Relaxed structures from a DFT study of Zn on Ga's site at the P core of the Lomer edge dislocation in GaP (F-43m)

They can include metastable forms and reference structures, such as a clean host or a free molecule. Learned potentials proposed many of the starting structures, and made any amorphous part.

The defect in the dipole's cell (Ga279P280Zn, charge +1), relaxed in r2SCAN:
560
Lattice="19.1433 -19.3605 -1.9294 19.1434 19.3605 1.9258 0 0 15.4207" pbc="T T T"
Ga 19.168 -17.298 -0.004
P 17.367 -15.86 -0.003
P 21.184 -15.917 -0.005
Ga 19.664 -11.768 -0.006
Ga 23.503 -11.806 -0.006
Ga 15.914 -11.669 -0.005
Ga 12.148 -11.506 -0.003
P 25.496 -10.459 -0.005
P 21.6 -10.389 -0.006
P 10.208 -10.251 -0.001
P 14.079 -10.257 -0.005
P 17.823 -10.332 -0.006
Ga 8.281 -6.417 0.002
Ga 12.125 -6.416 -0.004
Ga 15.883 -6.304 -0.007
Ga 19.61 -6.222 -0.004
Ga 23.471 -6.204 -0.005
Ga 27.415 -6.115 0.006
Ga 31.287 -6.115 0.006
P 10.205 -5.17 -0.001
P 6.452 -5.021 0.004
P 13.957 -5.019 -0.005
P 17.668 -4.839 -0.004
P 21.479 -4.827 -0.004
P 25.368 -4.77 -0.009
P 33.334 -4.771 -0.009
P 29.351 -4.661 -0.017
Ga 8.983 -1.199 0.001
Ga 11.413 -1.201 -0.002
Ga 5.311 -0.789 0
Ga 15.096 -0.79 -0.002
Ga 1.461 -0.711 -0.001
Ga 18.952 -0.713 -0.001
Ga 22.836 -0.669 -0.004
Ga 35.866 -0.667 -0.007
Ga 26.769 -0.588 -0.026
Ga 31.935 -0.586 -0.028
P 18.78 -18.643 1.923
Ga 21.4 -14.551 1.922
Ga 17.587 -14.505 1.924
P 23.41 -13.205 1.921
P 19.545 -13.135 1.922
P 15.836 -12.991 1.923
Ga 10.207 -8.963 1.926
Ga 14.077 -8.967 1.922
Ga 17.834 -8.993 1.921
Ga 21.612 -8.998 1.922
Ga 25.494 -9.028 1.926
P 8.27 -7.704 1.929
P 12.145 -7.703 1.924
P 15.95 -7.619 1.921
P 19.699 -7.591 1.923
P 23.539 -7.614 1.922
P 27.417 -7.573 1.925
Ga 10.195 -3.895 1.927
Ga 6.555 -3.713 1.933
Ga 13.846 -3.709 1.921
Ga 17.479 -3.484 1.924
Ga 21.3 -3.453 1.923
Ga 25.239 -3.376 1.917
Ga 33.465 -3.376 1.917
Ga 29.353 -3.266 1.903
P 8.448 -2.439 1.926
P 11.952 -2.442 1.928
P 4.903 -2.127 1.927
P 15.506 -2.127 1.926
P 19.292 -2.062 1.926
P 23.152 -2.031 1.924
P 35.55 -2.03 1.921
P 27.157 -1.928 1.915
P 31.546 -1.928 1.914
Ga 7.861 1.829 1.925
Ga 12.542 1.824 1.929
Ga 3.885 2.015 1.925
Ga 16.524 2.012 1.929
Ga 20.389 2.06 1.928
Ga 24.172 2.12 1.926
Ga 34.531 2.122 1.922
Ga 27.702 2.569 1.919
Ga 31 2.57 1.918
P 10.205 2.978 1.927
P 5.993 3.325 1.923
P 14.417 3.319 1.931
P 18.372 3.44 1.93
P 22.191 3.498 1.93
P 25.759 3.772 1.926
P 32.943 3.773 1.923
P 29.351 4.12 1.924
Ga 8.273 7.417 1.926
Ga 12.141 7.417 1.928
Ga 16.052 7.551 1.929
Ga 19.891 7.588 1.93
Ga 23.644 7.689 1.929
Ga 27.411 7.853 1.926
P 10.207 8.88 1.926
P 14.061 8.9 1.927
P 17.956 8.967 1.93
P 21.734 9.025 1.93
P 25.48 9.102 1.929
Ga 19.947 13.137 1.928
Ga 23.669 13.053 1.931
Ga 16.087 13.156 1.926
P 18.078 14.533 1.926
P 21.887 14.52 1.927
P 21.181 -15.918 3.849
Ga 19.664 -11.769 3.849
P 21.599 -10.389 3.849
P 17.822 -10.332 3.849
Ga 15.884 -6.304 3.848
P 13.957 -5.019 3.85
Ga 35.86 -0.67 3.849
Ga 26.792 -0.587 3.844
Ga 31.913 -0.586 3.842
P 34.041 0.791 3.849
Ga 33.043 5.092 3.85
Ga 19.165 -17.3 3.851
P 17.363 -15.863 3.85
Ga 23.5 -11.809 3.85
Ga 15.913 -11.669 3.85
Ga 12.148 -11.506 3.852
P 25.494 -10.464 3.852
P 10.208 -10.25 3.854
P 14.079 -10.257 3.85
Ga 8.281 -6.416 3.857
Ga 12.125 -6.415 3.851
Ga 19.609 -6.223 3.851
Ga 23.465 -6.21 3.85
Ga 27.387 -6.134 3.851
Ga 31.316 -6.135 3.851
P 10.205 -5.169 3.854
P 6.452 -5.021 3.859
P 17.669 -4.839 3.852
P 21.479 -4.827 3.852
P 25.363 -4.772 3.85
P 33.339 -4.773 3.85
P 29.351 -4.662 3.857
Ga 8.983 -1.199 3.856
Ga 11.414 -1.201 3.853
Ga 5.309 -0.789 3.855
Ga 15.098 -0.79 3.853
Ga 1.456 -0.713 3.854
Ga 18.956 -0.714 3.854
Ga 22.843 -0.672 3.852
P 7.418 0.506 3.852
P 12.991 0.499 3.858
P 3.51 0.669 3.852
P 16.901 0.666 3.857
P 20.777 0.716 3.855
P 24.662 0.789 3.853
P 28.231 1.294 3.851
P 30.472 1.294 3.85
Ga 10.206 4.452 3.855
Ga 6.156 4.713 3.852
Ga 14.252 4.708 3.857
Ga 18.155 4.806 3.857
Ga 21.971 4.853 3.857
Ga 25.66 5.091 3.853
Ga 29.352 5.364 3.851
P 8.249 5.965 3.853
P 12.164 5.964 3.855
P 16.145 6.15 3.857
P 20.012 6.221 3.859
P 23.723 6.367 3.856
P 27.419 6.575 3.854
P 31.283 6.575 3.851
Ga 10.208 10.326 3.856
Ga 14.064 10.332 3.857
Ga 17.945 10.359 3.857
Ga 21.721 10.364 3.858
Ga 25.479 10.392 3.856
P 16.019 11.745 3.854
P 23.605 11.739 3.858
P 12.142 11.787 3.855
P 19.858 11.767 3.856
Ga 18.258 15.908 3.852
Ga 22.074 15.877 3.855
P 20.263 17.299 3.852
P 18.78 -18.643 5.779
Ga 21.398 -14.552 5.777
Ga 17.586 -14.505 5.777
P 23.408 -13.208 5.777
P 19.544 -13.135 5.776
P 15.836 -12.991 5.778
Ga 10.207 -8.963 5.782
Ga 14.077 -8.967 5.778
Ga 17.834 -8.993 5.776
Ga 21.611 -9 5.778
Ga 25.492 -9.03 5.779
P 8.27 -7.703 5.784
P 12.145 -7.703 5.779
P 15.95 -7.619 5.777
P 19.699 -7.59 5.778
P 23.538 -7.615 5.779
P 27.419 -7.571 5.78
Ga 10.195 -3.895 5.782
Ga 6.555 -3.712 5.788
Ga 13.846 -3.709 5.776
Ga 17.48 -3.484 5.779
Ga 21.301 -3.454 5.78
Ga 25.237 -3.378 5.78
Ga 33.467 -3.378 5.78
Ga 29.353 -3.237 5.78
P 8.448 -2.439 5.781
P 11.952 -2.442 5.783
P 4.902 -2.127 5.782
P 15.507 -2.127 5.782
P 19.294 -2.062 5.782
P 23.153 -2.031 5.781
P 35.548 -2.031 5.779
P 27.158 -1.928 5.781
P 31.545 -1.928 5.779
Ga 7.86 1.828 5.78
Ga 12.543 1.824 5.784
Ga 3.883 2.014 5.78
Ga 16.526 2.011 5.784
Ga 20.392 2.058 5.783
Ga 24.179 2.115 5.782
Ga 34.524 2.117 5.778
Ga 27.702 2.57 5.78
Ga 31.001 2.571 5.78
P 10.205 2.977 5.782
P 5.991 3.324 5.778
P 14.418 3.318 5.786
P 18.374 3.438 5.785
P 22.195 3.495 5.784
P 25.76 3.773 5.782
P 32.942 3.774 5.778
P 29.351 4.121 5.78
Ga 8.271 7.413 5.782
Ga 12.142 7.413 5.783
Ga 16.055 7.548 5.785
Ga 19.892 7.588 5.785
Ga 23.644 7.689 5.784
Ga 27.411 7.854 5.781
P 10.207 8.874 5.782
P 14.063 8.895 5.784
P 17.957 8.967 5.785
P 21.734 9.025 5.785
P 25.48 9.102 5.784
Ga 16.094 13.15 5.782
Ga 19.947 13.137 5.783
Ga 23.669 13.053 5.786
P 18.078 14.533 5.781
P 21.886 14.52 5.782
Ga 19.168 -17.299 7.707
P 17.367 -15.86 7.704
P 21.183 -15.917 7.705
Ga 19.664 -11.769 7.704
Ga 23.5 -11.809 7.704
Ga 15.914 -11.67 7.705
Ga 12.148 -11.507 7.708
P 25.494 -10.464 7.706
P 21.599 -10.39 7.705
P 10.208 -10.251 7.709
P 14.079 -10.257 7.705
P 17.822 -10.332 7.704
Ga 8.281 -6.416 7.712
Ga 12.125 -6.415 7.706
Ga 15.884 -6.304 7.703
Ga 19.609 -6.223 7.706
Ga 23.465 -6.21 7.708
Ga 27.387 -6.134 7.709
Ga 31.316 -6.135 7.71
P 10.205 -5.169 7.71
P 6.452 -5.021 7.714
P 13.957 -5.019 7.705
P 17.669 -4.839 7.707
P 21.479 -4.827 7.708
P 25.363 -4.772 7.71
P 33.339 -4.773 7.71
P 29.351 -4.662 7.703
Ga 8.983 -1.199 7.711
Ga 11.414 -1.201 7.708
Ga 5.309 -0.789 7.71
Ga 15.098 -0.79 7.709
Ga 1.456 -0.713 7.71
Ga 18.956 -0.714 7.71
Ga 22.843 -0.672 7.711
Ga 35.86 -0.67 7.708
Ga 26.792 -0.587 7.717
Ga 31.913 -0.586 7.716
P 7.418 0.506 7.707
P 12.991 0.499 7.713
P 3.51 0.669 7.708
P 16.902 0.666 7.712
P 20.777 0.716 7.711
P 24.662 0.789 7.711
P 34.041 0.791 7.707
P 28.231 1.294 7.709
P 30.472 1.294 7.709
Ga 10.206 4.45 7.71
Ga 6.156 4.711 7.707
Ga 14.253 4.707 7.712
Ga 18.156 4.805 7.712
Ga 21.971 4.853 7.711
Ga 25.661 5.09 7.71
Ga 33.042 5.092 7.706
Ga 29.352 5.364 7.708
P 8.249 5.962 7.708
P 12.164 5.962 7.711
P 16.146 6.148 7.713
P 20.012 6.221 7.712
P 23.723 6.367 7.711
P 27.419 6.574 7.709
P 31.283 6.575 7.706
Ga 10.208 10.322 7.71
Ga 14.066 10.33 7.711
Ga 17.946 10.358 7.712
Ga 21.721 10.364 7.713
Ga 25.479 10.393 7.712
P 16.02 11.744 7.711
P 23.605 11.739 7.713
P 12.139 11.789 7.71
P 19.858 11.767 7.712
Ga 18.257 15.907 7.709
Ga 22.073 15.877 7.71
P 20.261 17.298 7.708
P 18.786 -18.641 9.634
Ga 21.4 -14.55 9.633
Ga 17.587 -14.504 9.633
P 23.41 -13.205 9.633
P 19.545 -13.135 9.632
P 15.836 -12.991 9.633
Ga 10.207 -8.963 9.637
Ga 14.077 -8.967 9.633
Ga 17.834 -8.994 9.632
Ga 21.612 -8.999 9.633
Ga 25.494 -9.028 9.632
P 8.27 -7.704 9.639
P 12.145 -7.703 9.634
P 15.95 -7.619 9.632
P 19.699 -7.591 9.633
P 23.538 -7.614 9.636
P 27.417 -7.573 9.635
Ga 10.195 -3.895 9.637
Ga 6.555 -3.713 9.643
Ga 13.846 -3.709 9.631
Ga 17.479 -3.484 9.635
Ga 21.3 -3.453 9.637
Ga 25.239 -3.376 9.643
Ga 33.465 -3.376 9.643
P 8.448 -2.439 9.636
P 11.952 -2.442 9.638
P 4.903 -2.126 9.638
P 15.506 -2.127 9.637
P 19.292 -2.062 9.637
P 23.152 -2.031 9.638
P 35.55 -2.03 9.636
P 27.157 -1.929 9.646
P 31.546 -1.928 9.645
Ga 7.861 1.828 9.636
Ga 12.542 1.824 9.639
Ga 3.884 2.015 9.636
Ga 16.525 2.011 9.639
Ga 20.389 2.059 9.638
Ga 24.172 2.12 9.638
Ga 34.531 2.122 9.634
Ga 27.702 2.569 9.642
Ga 31 2.57 9.641
P 10.205 2.977 9.637
P 5.992 3.324 9.634
P 14.417 3.318 9.641
P 18.372 3.439 9.641
P 22.191 3.498 9.638
P 25.759 3.772 9.637
P 32.943 3.773 9.633
P 29.351 4.12 9.635
Ga 8.271 7.413 9.636
Ga 12.142 7.413 9.637
Ga 16.055 7.548 9.639
Ga 19.892 7.588 9.64
Ga 23.644 7.689 9.639
Ga 27.411 7.853 9.637
P 10.207 8.874 9.637
P 14.063 8.895 9.638
P 17.957 8.966 9.64
P 21.734 9.025 9.64
P 25.48 9.102 9.639
Ga 16.094 13.15 9.639
Ga 19.947 13.136 9.639
Ga 23.669 13.053 9.641
P 18.078 14.533 9.638
P 21.886 14.52 9.638
Ga 29.353 -3.266 9.657
Ga 19.169 -17.298 11.562
P 17.368 -15.859 11.561
P 21.185 -15.916 11.56
Ga 19.665 -11.768 11.56
Ga 23.503 -11.806 11.561
Ga 15.914 -11.669 11.561
Ga 12.148 -11.507 11.563
P 25.496 -10.459 11.563
P 21.6 -10.389 11.56
P 10.208 -10.251 11.564
P 14.079 -10.257 11.561
P 17.823 -10.332 11.56
Ga 8.281 -6.417 11.567
Ga 12.125 -6.416 11.561
Ga 15.883 -6.304 11.558
Ga 19.61 -6.222 11.561
Ga 23.471 -6.204 11.563
Ga 27.415 -6.115 11.554
Ga 31.287 -6.115 11.555
P 10.205 -5.17 11.565
P 6.452 -5.021 11.569
P 13.957 -5.019 11.56
P 17.668 -4.839 11.562
P 21.479 -4.827 11.564
P 25.368 -4.77 11.569
P 33.334 -4.771 11.569
P 29.351 -4.661 11.577
Ga 8.983 -1.2 11.566
Ga 11.414 -1.201 11.564
Ga 5.311 -0.789 11.566
Ga 15.096 -0.79 11.564
Ga 1.46 -0.711 11.565
Ga 18.952 -0.713 11.565
Ga 22.836 -0.669 11.567
Ga 35.866 -0.667 11.564
Ga 26.769 -0.588 11.588
Ga 31.935 -0.587 11.587
P 7.419 0.506 11.562
P 12.989 0.5 11.568
P 3.513 0.67 11.563
P 16.899 0.667 11.567
P 20.771 0.718 11.566
P 24.65 0.798 11.562
P 34.052 0.799 11.558
P 28.23 1.287 11.564
P 30.473 1.287 11.563
Ga 10.206 4.452 11.565
Ga 6.157 4.713 11.562
Ga 14.252 4.708 11.568
Ga 18.154 4.806 11.568
Ga 21.97 4.854 11.567
Ga 25.66 5.09 11.565
Ga 33.043 5.091 11.561
Ga 29.352 5.364 11.563
P 8.249 5.965 11.564
P 12.163 5.964 11.566
P 16.144 6.15 11.569
P 20.011 6.221 11.568
P 23.722 6.367 11.567
P 27.419 6.574 11.564
P 31.284 6.575 11.561
Ga 10.208 10.326 11.563
Ga 14.064 10.332 11.564
Ga 17.945 10.359 11.568
Ga 21.721 10.364 11.568
Ga 25.479 10.392 11.567
P 16.019 11.745 11.567
P 23.605 11.738 11.568
P 12.142 11.787 11.565
P 19.858 11.767 11.567
Ga 18.258 15.908 11.566
Ga 22.074 15.877 11.566
P 20.263 17.299 11.563
P 18.786 -18.641 13.489
Ga 17.588 -14.504 13.488
Ga 21.401 -14.55 13.488
P 23.411 -13.205 13.488
P 19.546 -13.134 13.488
P 15.836 -12.991 13.488
Ga 10.207 -8.963 13.492
Ga 14.077 -8.967 13.488
Ga 17.835 -8.993 13.487
Ga 21.614 -8.997 13.488
Ga 25.501 -9.018 13.489
Ga 29.351 -9.025 13.491
P 8.27 -7.704 13.495
P 12.145 -7.703 13.489
P 15.951 -7.619 13.487
P 19.699 -7.59 13.489
P 23.54 -7.612 13.489
P 27.423 -7.559 13.49
Ga 10.195 -3.896 13.492
Ga 6.556 -3.713 13.498
Ga 13.845 -3.71 13.486
Ga 17.475 -3.484 13.49
Ga 21.292 -3.45 13.49
Ga 25.24 -3.35 13.491
Ga 33.463 -3.35 13.49
Zn 29.353 -3.219 13.49
P 8.448 -2.439 13.492
P 11.951 -2.442 13.493
P 4.905 -2.126 13.493
P 15.503 -2.126 13.492
P 19.286 -2.061 13.492
P 23.139 -2.031 13.491
P 35.562 -2.03 13.489
P 27.142 -1.922 13.491
P 31.561 -1.922 13.49
Ga 7.861 1.829 13.491
Ga 12.542 1.825 13.494
Ga 3.885 2.016 13.491
Ga 16.523 2.012 13.494
Ga 20.388 2.06 13.493
Ga 24.171 2.12 13.493
Ga 34.532 2.122 13.488
Ga 27.703 2.567 13.49
Ga 31 2.568 13.49
P 10.205 2.978 13.493
P 5.993 3.325 13.489
P 14.416 3.319 13.497
P 18.371 3.44 13.496
P 22.19 3.499 13.494
P 25.76 3.771 13.492
P 32.942 3.772 13.489
P 29.351 4.12 13.49
Ga 8.273 7.417 13.492
Ga 12.141 7.417 13.493
Ga 16.052 7.551 13.496
Ga 19.891 7.588 13.496
Ga 23.643 7.689 13.494
Ga 27.411 7.853 13.492
P 10.207 8.88 13.493
P 14.061 8.9 13.495
P 17.956 8.967 13.496
P 21.734 9.025 13.496
P 25.48 9.102 13.494
Ga 19.947 13.137 13.494
Ga 23.669 13.053 13.496
Ga 16.087 13.156 13.494
P 18.078 14.533 13.493
P 21.887 14.52 13.493
P 7.419 0.506 15.418
P 12.989 0.5 15.423
P 3.513 0.67 15.418
P 16.898 0.667 15.422
P 20.771 0.718 15.421
P 24.65 0.798 15.423
P 34.052 0.799 15.418
P 28.229 1.287 15.417
P 30.473 1.287 15.417
Ga 10.206 4.453 15.42
Ga 6.157 4.713 15.418
Ga 14.251 4.709 15.423
Ga 18.154 4.807 15.423
Ga 21.97 4.854 15.422
Ga 25.66 5.09 15.419
Ga 33.043 5.091 15.415
Ga 29.352 5.364 15.417
P 8.249 5.966 15.419
P 12.163 5.965 15.421
P 16.144 6.15 15.424
P 20.011 6.222 15.424
P 23.722 6.367 15.422
P 27.419 6.574 15.419
P 31.284 6.575 15.416
Ga 14.057 10.342 15.421
Ga 17.943 10.361 15.423
Ga 21.721 10.364 15.424
Ga 25.479 10.392 15.422
P 16.018 11.746 15.421
P 23.605 11.738 15.423
P 12.136 11.802 15.42
P 19.857 11.767 15.422
Ga 18.265 15.911 15.42
Ga 22.078 15.877 15.421
P 20.269 17.299 15.418
